Simulation summary

Compound  System  Functional  Remark  Result
bare NiSi(010), in the setting Pnma, whose b is the shortest axis  Cl atom (in Cl4W; bonded to W; one of 2 alike) of reacted WCl6 (split into Cl4W (on Ni and Si) and 2 × Cl (on Si)), coverage 0.89 per nm²  r2SCAN ΔSCF on r2SCAN+rVV10 geometries  its lab check passed, but had no case like this; the thin slab distorts; the surface is metastable, as it has a lower form; other products may be lower  binding energy Eb of the chlorine 2p3/2 level with respect to the Fermi energy after calibration to one experimental line 197.97 eV
amorphous Al2O3 with a surface OH density of 7.2 nm⁻²  Cl atom (in Cl2HSi; bonded to Si; one of 2 alike) of reacted SiHCl3 (split into Cl2H2OSi (with OH from the slab, with no bond to the surface) and Cl (on Al)), adsorbed at a surface density of 0.90 × 10¹⁴ per cm²  r2SCAN ΔSCF on r2SCAN+rVV10 geometries  its lab check passed, but had no case like this; one small patch, and a learned potential made the glass; the surface is metastable, as it has a lower form; other products may be lower  Cl 2p3/2 binding energy (referenced to the vacuum level of the adsorbate-free surface, calibrated to one measured line) 205.19 eV
F/a-SiO2 at 4.1 F atoms nm⁻²  Cl atom (in Cl3MoO; bonded to Mo; one of 3 alike) of reacted MoOCl4 (split into Cl3MoO (on O) and Cl (on Si)), adsorbed at a surface density of 0.69 × 10¹⁴ per cm²  PBEsol ΔSCF on r2SCAN+rVV10 geometries  its lab check passed, but had no case like this; one small patch, and a learned potential made the glass; the surface is metastable, as it has a lower form; other products may be lower  Cl 2p3/2 binding energy (referenced to the vacuum level of the adsorbate-free surface, calibrated to one measured line) 205.20 eV
uncovered (110) face of molybdenum  Cl atom (in Cl3Si; bonded to Si) of the adsorbed product of the step SiCl4 → SiCl3* + Cl*, adsorbed at a surface density of 0.89 × 10¹⁴ per cm²  RPBE ΔSCF on r2SCAN+rVV10 geometries  its lab check passed, but had no case like this; the product may have lower forms; a charge-transfer final state, so the main line may lie higher  binding energy Eb of the chlorine 2p3/2 level with respect to the Fermi energy after calibration to one experimental line 199.27 eV
uncovered (111) face of copper  Cl atom (in Cl4Mo; bonded to Mo, and to 2 Cu of the surface; one of 2 alike) of the adsorbed product of the step MoCl5 → MoCl4* + Cl*, adsorbed at a surface density of 1.14 × 10¹⁴ per cm²  RPBE ΔSCF on r2SCAN+rVV10 geometries  its lab check passed, but had no case like this; the product may have lower forms  binding energy Eb of the chlorine 2p3/2 level with respect to the Fermi energy after calibration to one experimental line 198.52 eV
uncovered (0001) face of ruthenium  Cl atom (bonded to Ta, and to Ru of the surface; one of 2 alike) of intact adsorbed TaCl5, adsorbed at a surface density of 0.99 × 10¹⁴ per cm²  RPBE ΔSCF on r2SCAN+rVV10 geometries  its lab check passed, but had no case like this  binding energy Eb of the chlorine 2p3/2 level with respect to the Fermi energy after calibration to one experimental line 199.06 eV
uncovered (111) face of iridium  Cl atom (bonded to Mo, and to Ir of the surface; Cl-Mo 2.42 Å, Cl-surface Ir 2.44 Å) of intact adsorbed MoO2Cl2, adsorbed at a surface density of 0.98 × 10¹⁴ per cm²  RPBE ΔSCF on r2SCAN+rVV10 geometries  its lab check passed, but had no case like this; partly dissociated, with a bond stretched by over 18%; at best metastable, as a reacted form is lower  binding energy Eb of the chlorine 2p3/2 level with respect to the Fermi energy after calibration to one experimental line 198.54 eV
hydroxylated monoclinic ZrO2(-111), with 4.5 bridging OH per nm²  Cl atom (in Cl3Si; bonded to Si, and to Zr of the surface; one of 2 alike) of the adsorbed product of the step O-H* + SiCl4 → O-SiCl3* + HCl, coverage 0.75 per nm²  r2SCAN ΔSCF on r2SCAN+rVV10 geometries  its lab check passed, but had no case like this; the product may have lower forms  Cl 2p3/2 binding energy (referenced to the vacuum level of the adsorbate-free surface, calibrated to one measured line) 205.07 eV
bare (001) surface of monoclinic HfO2  Cl atom (in Cl3Ti; bonded to Ti, and to Hf of the surface) of reacted TiCl4 (split into Cl3Ti (on Hf and O) and Cl (on Hf)), adsorbed at a surface density of 0.95 × 10¹⁴ per cm²  HSE06 ΔSCF on r2SCAN+rVV10 geometries  its lab check passed, but had no case like this; the surface is metastable, as it has a lower form; other products may be lower  Cl 2p3/2 binding energy (referenced to the vacuum level of the adsorbate-free surface, calibrated to one measured line) 204.62 eV
hydroxylated wurtzite ZnO(0001) (5.6 bridging OH/nm²)  Cl atom (in BCl; bonded to B) of reacted BCl3 (split into BCl (on O) and 2 × Cl (on Zn)), adsorbed at a surface density of 0.92 × 10¹⁴ per cm²  r2SCAN ΔSCF on r2SCAN+rVV10 geometries  its lab check passed, but had no case like this; the slab has an unscreened polarization field; the slab's own field lowers the top's lines by roughly 0.2 eV against the substrate's; other products may be lower  Cl 2p3/2 binding energy (referenced to the vacuum level of the adsorbate-free surface, calibrated to one measured line) 203.05 eV
bare CoSi2(111), ending in a Si-Co-Si trilayer  Cl atom (in Cl3Zr; bonded to Zr) of reacted ZrCl4 (split into Cl3Zr (on Co and Si) and Cl (on Co and Si)), coverage 0.91 per nm²  PBEsol ΔSCF on r2SCAN+rVV10 geometries  its lab check passed, but had no case like this; other products may be lower  binding energy Eb of the chlorine 2p3/2 level with respect to the Fermi energy after calibration to one experimental line 198.17 eV
pristine TiN (100) facet  Cl atom (bonded to Hf, and to Ti of the surface; one of 4 alike) of intact adsorbed HfCl4, adsorbed at a surface density of 0.86 × 10¹⁴ per cm²  RPBE ΔSCF on r2SCAN+rVV10 geometries  its lab check passed, but had no case like this  binding energy Eb of the chlorine 2p3/2 level with respect to the Fermi energy after calibration to one experimental line 199.61 eV
uncovered (110) face of tungsten  Cl atom (bonded to 3 W of the surface; one of 2 alike) of reacted SiH2Cl2 (split into SiH2 (on W) and 2 × Cl (on W)), adsorbed at a surface density of 0.88 × 10¹⁴ per cm²  r2SCAN ΔSCF on r2SCAN+rVV10 geometries  its lab check passed, but had no case like this; other products may be lower  binding energy Eb of the chlorine 2p3/2 level with respect to the Fermi energy after calibration to one experimental line 199.65 eV
bare C54-TiSi2(001)  Cl atom (bonded to Ti of the surface; one of 2 alike) of reacted SiH2Cl2 (split into SiH2 (on Si and Ti) and 2 × Cl (on Ti)), coverage 0.64 per nm²  r2SCAN ΔSCF on r2SCAN+rVV10 geometries  its lab check passed, but had no case like this; the thin slab distorts; the surface is metastable, as it has a lower form; other products may be lower  binding energy Eb of the chlorine 2p3/2 level with respect to the Fermi energy after calibration to one experimental line 197.99 eV
pristine RuAl (110) facet  Cl atom (bonded to Al and 2 Ru of the surface) of reacted MoOCl4 (split into Cl3MoO (on Al and Ru) and Cl (on Al and Ru)), adsorbed at a surface density of 1.00 × 10¹⁴ per cm²  RPBE ΔSCF on r2SCAN+rVV10 geometries  its lab check passed, but had no case like this; other products may be lower  binding energy Eb of the chlorine 2p3/2 level with respect to the Fermi energy after calibration to one experimental line 198.75 eV
AlN(0001) with a 3:4 ratio of adsorbed F to top-layer Al  Cl atom (in AlCl2; bonded to Al) of reacted AlCl3 (split into AlCl2 (on Al and F) and Cl (on Al)), adsorbed at a surface density of 1.00 × 10¹⁴ per cm²  r2SCAN ΔSCF on r2SCAN+rVV10 geometries  its lab check passed, but had no case like this; the slab has an unscreened polarization field; the slab's own field lowers the top's lines by roughly 0.55 eV against the substrate's; other products may be lower  Cl 2p3/2 binding energy (referenced to the vacuum level of the adsorbate-free surface, calibrated to one measured line) 205.58 eV